First-principles data

NaHNb2O6 (space group R3)
functional: DFT-PBEsol
hole eff. mass (directional harmonic avg.): 2.192 m0